First-principles data

Task: estimate the r2SCAN result for a Ga atom (neighbours O at 1.83, 1.86 and 1.87 Å; H at 1.57 Å; nearest metal Ga at 2.98 Å; 1.57 Å from the defect) at an O vacancy holding one H (charge -1; as H on metal; the missing O was bonded to 2 Ga and 1 Zn; nearest metals Ga at 1.7 Å, Zn at 2.0 Å, Ga at 2.5 Å, Zn at 3.0 Å and Ga at 3.1 Å) in a-GaZnO (Ga:Zn = 2:1) (remark: such values missed their lab check; a learned potential made the glass; metals trap two of the electrons).
Answer: quadrupole interaction constant C_Q of the ⁷¹Ga nucleus 15.8 MHz and EFG asymmetry parameter η 0.63

Task: estimate the HSE06 on r2SCAN geometries result for a Ga atom (neighbours O at 1.87, 1.88, 1.94 and 2.22 Å; H at 1.73 Å; nearest metal Zn at 2.99 Å; 1.73 Å from the defect) at an O vacancy holding two H (charge +2; as one H on metal and a hydroxyl; the missing O was bonded to 1 In, 1 Ga and 1 Zn; nearest metals Ga at 2.0 Å, In at 2.2 Å, Zn at 2.2 Å, Ga at 3.2 Å and Ga at 3.8 Å) in a-In–Ga–Zn–O with cation ratio In:Ga:Zn = 1:4:1 (remark: such values missed their lab check; a learned potential made the glass).
Answer: quadrupole interaction constant C_Q of the ⁷¹Ga nucleus -21.8 MHz and EFG asymmetry parameter η 0.86

Q: What does HSE06 on r2SCAN geometries give for a Ga atom (bonded to 5 O at 1.91 to 2.07 Å) in a-GaZnO (Ga:Zn = 5:1) (defect-free, melt-quenched sample 6) (remark: such values missed their lab check; a learned potential made the glass; the sign means little, as η is near 1)?
A: The quadrupole interaction constant C_Q of the ⁷¹Ga nucleus is -14.4 MHz.

Q: What does HSE06 on r2SCAN geometries give for a Ga atom (bonded to 4 O; 3.43 Å from the defect) at interstitial H (charge -1; as a hydroxyl; nearest metals Zn at 2.4 Å, Zn at 2.4 Å, Zn at 2.5 Å, Zn at 2.6 Å and Ga at 2.7 Å) in amorphous Ga-Zn oxide (Ga:Zn = 1:1) (remark: such values missed their lab check; a learned potential made the glass; metals trap two of the electrons; includes a lasting rearrangement of the glass)?
A: The quadrupole interaction constant C_Q of the ⁷¹Ga nucleus is 35.9 MHz.

Task: estimate the HSE06 on r2SCAN geometries result for a Ga atom (bonded to 5 O at 1.86 to 2.05 Å) in a-In–Ga–Zn–O with cation ratio In:Ga:Zn = 3:2:1 (defect-free, melt-quenched sample 7) (remark: such values missed their lab check; a learned potential made the glass; the sign means little, as η is near 1).
Answer: quadrupole interaction constant C_Q of the ⁷¹Ga nucleus -13.8 MHz

Task: estimate the LAK on r2SCAN geometries result for a Ga atom (bonded to 4 O; 3.36 Å from the defect) at interstitial H (charge -1; as H on metal; nearest metals In at 1.7 Å, Ga at 2.7 Å, In at 2.8 Å, Ga at 2.8 Å and Ga at 3.4 Å) in a-InGaO (In:Ga = 1:1) (remark: such values missed their lab check; a learned potential made the glass; usually not the lowest form at this charge).
Answer: quadrupole interaction constant C_Q of the ⁷¹Ga nucleus -18.0 MHz

Task: estimate the HSE06 on r2SCAN geometries result for a Ga atom (bonded to 4 O at 1.85 to 1.89 Å) in amorphous In-Ga oxide (In:Ga = 1:5) (defect-free, quenched sample 4) (remark: such values missed their lab check; a learned potential made the glass; the sign means little, as η is near 1).
Answer: quadrupole interaction constant C_Q of the ⁷¹Ga nucleus -12.5 MHz

Q: What does HSE06 on r2SCAN geometries give for a Ga atom (bonded to 4 O; to 5 O without the defect; 2.29 Å from the defect) at an O vacancy holding one H (charge +1; as H on metal; the missing O was bonded to 3 Ga; nearest metals Ga at 1.7 Å, Ga at 1.9 Å, Ga at 2.3 Å, Ga at 3.0 Å and Ga at 3.7 Å) in amorphous Ga2O3 (remark: such values missed their lab check; a learned potential made the glass)?
A: The quadrupole interaction constant C_Q of the ⁷¹Ga nucleus is 11.8 MHz.

Task: estimate the r2SCAN result for a Ga atom (bonded to 4 O at 1.84 to 1.90 Å) (the lower in coupling of 2 such) in a-InGaO (In:Ga = 1:2) (defect-free, melt-quenched sample 4) (remark: such values missed their lab check; a learned potential made the glass).
Answer: quadrupole interaction constant C_Q of the ⁷¹Ga nucleus -20.0 MHz and EFG asymmetry parameter η 0.81

Q: What does r2SCAN give for a Ga atom (bonded to 5 O at 1.88 to 2.02 Å) in a-InGaO (In:Ga = 2:1) (defect-free, melt-quenched sample 7) (remark: such values missed their lab check; a learned potential made the glass)?
A: The quadrupole interaction constant C_Q of the ⁷¹Ga nucleus is 14.7 MHz and the EFG asymmetry parameter η is 0.83.

Q: What does HSE06 on r2SCAN geometries give for a Ga atom (bonded to 4 O; 3.95 Å from the defect) at interstitial H (charge -1; as H on metal; nearest metals Zn at 1.7 Å, Ga at 1.9 Å, Zn at 2.1 Å, Ga at 2.4 Å and Zn at 2.9 Å) in a-In–Ga–Zn–O with cation ratio In:Ga:Zn = 1:3:6 (remark: such values missed their lab check; a learned potential made the glass; usually not the lowest form at this charge)?
A: The quadrupole interaction constant C_Q of the ⁷¹Ga nucleus is 17.3 MHz.

Q: What does HSE06 on r2SCAN geometries give for a Ga atom (bonded to 5 O at 1.85 to 1.99 Å) in a-In–Ga–Zn–O with cation ratio In:Ga:Zn = 2:3:1 (defect-free, melt-quenched sample 4) (remark: such values missed their lab check; a learned potential made the glass; the sign means little, as η is near 1)?
A: The quadrupole interaction constant C_Q of the ⁷¹Ga nucleus is -7.2 MHz.

Q: What does HSE06 on r2SCAN geometries give for a Ga atom (with a share of the trapped electrons; neighbours O at 1.89, 1.90 and 2.06 Å; nearest metal Zn at 2.42 Å; 3.33 Å from the defect) at interstitial H (charge -1; as a hydroxyl; nearest metals Ga at 2.4 Å, Zn at 2.4 Å, Zn at 2.8 Å, Zn at 3.0 Å and Zn at 3.1 Å) in a-GaZnO (Ga:Zn = 1:5) (remark: such values missed their lab check; a learned potential made the glass; metals trap two of the electrons, and in HSE06 such forms are almost never as stable as charge +1; includes a lasting rearrangement of the glass)?
A: The quadrupole interaction constant C_Q of the ⁷¹Ga nucleus is 25.5 MHz and the EFG asymmetry parameter η is 0.76.

Task: estimate the LAK on r2SCAN geometries result for a Ga atom (neighbours O at 1.86, 1.89, 1.89 and 1.93 Å; H at 1.82 Å; nearest metal Zn at 2.87 Å; 1.82 Å from the defect) at an O vacancy with two H 3.6 and 3.9 Å away (charge +2; as one H on metal and a hydroxyl; the missing O was bonded to 1 In and 3 Zn; the metals nearest to the vacant site are Zn at 1.7 Å, Zn at 2.2 Å, Zn at 2.2 Å, In at 2.5 Å and Zn at 3.0 Å) in amorphous In-Ga-Zn oxide (In:Ga:Zn = 2:1:3) (remark: such values missed their lab check; a learned potential made the glass).
Answer: quadrupole interaction constant C_Q of the ⁷¹Ga nucleus -9.6 MHz and EFG asymmetry parameter η 0.44

Q: What does LAK on r2SCAN geometries give for a Ga atom (bonded to 4 O; 3.92 Å from the defect) at interstitial H (charge -1; as a hydroxyl; nearest metals Zn at 2.6 Å, Zn at 2.7 Å, In at 3.0 Å, Ga at 3.5 Å and In at 3.8 Å) in low-density non-crystalline InGaZnO4 (mass density 4.75 g/cm³) (remark: such values missed their lab check; a learned potential made the glass; the structure isn't a minimum in HSE06; metals trap two of the electrons, and in HSE06 such forms are almost never as stable as charge +1; includes a lasting rearrangement of the glass; the sign means little, as η is near 1)?
A: The quadrupole interaction constant C_Q of the ⁷¹Ga nucleus is 11.7 MHz.